First-principles data

As measured, SnO2 (rutile, P42/mnm) has a formation enthalpy of -138.8 kcal/mol. Calculations on SnO2 in P6222, No. 180 with DFT-LDA yield an enthalpy of formation of -1.3 eV atom⁻¹.
With MS2, we obtain for CoCu3 in Cmmm, No. 65 (remark: doubtful: it includes the strain energy of another functional's geometry) an enthalpy of formation of 0.1 eV atom⁻¹.
Calculations on Ti3VSi8 in Amm2, No. 38 with SevenNet-0 (machine-learned potential) yield an enthalpy of formation of -0.5 eV atom⁻¹.
With r²SCAN, we obtain for HfZrO4 in P-4m2 (remark: doubtful: it includes the strain energy of another functional's geometry) an enthalpy of formation of -3.7 eV atom⁻¹.
With GGA-PBE, we obtain for Hg5Se2Te3 in R3m, No. 160 an enthalpy of formation of -0.2 eV atom⁻¹.
Calculations on CGeSi14 in P-42m with PET-OMAD-S (machine-learned potential) yield an enthalpy of formation of 0.1 eV atom⁻¹.
With r²SCAN, we obtain for TiTaCN in P4/mmm, No. 123 an enthalpy of formation of -1.3 eV atom⁻¹.
With PBE+U, we obtain for Cr2Co3O8 in Cmce, No. 64 an enthalpy of formation of -1.5 eV atom⁻¹.
With GGA-PBE, we obtain for α-Ga4GeO8 an enthalpy of formation of -1.8 eV atom⁻¹.
With PET-OMat-S (machine-learned potential), we obtain for FePtNi6 in P4/mmm, No. 123 an enthalpy of formation of -0.1 eV atom⁻¹.
With MACE-MPA-0 (machine-learned potential), we obtain for GdY2N3 in P-3m1, No. 164 an enthalpy of formation of -1.7 eV atom⁻¹.
Calculations on Ag2PtGa in F-43m, No. 216 with GGA-PBE yield an enthalpy of formation of -0.2 eV atom⁻¹.
Calculations on CsScSeTe in Pmm2, No. 25 with DFT-LDA (remark: doubtful: it includes the strain energy of another functional's geometry) yield an enthalpy of formation of -1.1 eV atom⁻¹.
With rev-vdW-DF2, we obtain for Ge2InGaSe5 in P3m1, No. 156 an enthalpy of formation of -0.4 eV atom⁻¹.
With PET-OMat-S (machine-learned potential), we obtain for BeMg3Hg3S7 in R3m, No. 160 an enthalpy of formation of -0.7 eV atom⁻¹.
With GGA-PBEsol, we obtain for a sheet of Sn2W2S4Te3Se an enthalpy of formation of -0.2 eV atom⁻¹.
With GGA-PBE, we obtain for Mg4S2SeTe in P3m1, No. 156 (remark: doubtful: it includes the strain energy of another functional's geometry) an enthalpy of formation of -1.2 eV atom⁻¹.
Experimentally, Ge3N4 (phase not stated) has a formation enthalpy of -0.101 eV/atom (298 K). With GGA-PBE, we obtain for alpha-Ge3N4 (remark: doubtful: it includes the strain energy of another functional's geometry) an enthalpy of formation of 0.0 eV atom⁻¹.
With GGA-PBE, we obtain for ZnSnO3 in Cm an enthalpy of formation of -1.3 eV atom⁻¹.
With GGA-PBE, we obtain for BAl4As3Sb2 in R3m, No. 160 (remark: doubtful: it includes the strain energy of another functional's geometry) an enthalpy of formation of -0.1 eV atom⁻¹.
Calculations on InAlGa2O6 in Cm, No. 8 with r²SCAN yield an enthalpy of formation of -2.2 eV atom⁻¹.
Calculations on K2PbSnCl6 in P4/mmm, No. 123 with r2SCAN+rVV10 yield an enthalpy of formation of -1.6 eV atom⁻¹.
Calculations on Sc2PbHfO6 in P4/mmm, No. 123 with SevenNet-0 (machine-learned potential) yield an enthalpy of formation of -2.5 eV atom⁻¹.
With r²SCAN, we obtain for BaAl2ZrO6 in R32, No. 155 (remark: doubtful: it includes the strain energy of another functional's geometry) an enthalpy of formation of -3.2 eV atom⁻¹.
Calculations on ZrMoCSi in R3m with GGA-PBEsol yield an enthalpy of formation of -0.5 eV atom⁻¹.
With PET-MAD-S 1.6 (machine-learned potential), we obtain for InY6Li in P-6m2, No. 187 an enthalpy of formation of -0.1 eV atom⁻¹.
Calculations on GeSi7C8 in P3m1, No. 156 with r²SCAN yield an enthalpy of formation of -0.3 eV atom⁻¹.
Calculations on K2P4S7 in C2/c, No. 15 with MS2 (remark: doubtful: it includes the strain energy of another functional's geometry) yield an enthalpy of formation of -0.5 eV atom⁻¹.
Calculations on Sn2SrCaTi4O12 in I4/mmm with r²SCAN (remark: doubtful: it includes the strain energy of another functional's geometry) yield an enthalpy of formation of -2.9 eV atom⁻¹.
Calculations on W2S3Se in P3m1, No. 156 with PET-OMat-S (machine-learned potential) (remark: doubtful: it includes the strain energy of another functional's geometry) yield an enthalpy of formation of -0.5 eV atom⁻¹.
Calculations on a sheet of P2O3 with MACE-MPA-0+D3(BJ) (machine-learned potential) yield an enthalpy of formation of -1.6 eV atom⁻¹.
With GGA-PBEsol, we obtain for PbSnZr2O6 in R3m, No. 160 an enthalpy of formation of -2.6 eV atom⁻¹.